DFT results

We ran Boltzmann equation in r²SCAN+U+rVV10 on tetragonal LiAlTiO4 (P4322, no. 95) (temperature: 300) and found that its isotropic average of κph (300 K, r²SCAN+U including dispersion interactions) is 8.8 W/m-K, its lattice thermal conductivity along the least conductive direction at 300 K (BTE, r2SCAN+U) is 8.61 W/m-K, its κL,max/κL,min at 300 K from the r²SCAN+U phonon BTE is 1.07, its average phonon linewidth-to-frequency ratio at 300 K from the Boltzmann transport equation with r2SCAN+U is 2.38 % and its proportion of κ_lat due to intermode phonon tunnelling at 300 K (Boltzmann transport, r²SCAN+U) is 10.37 %.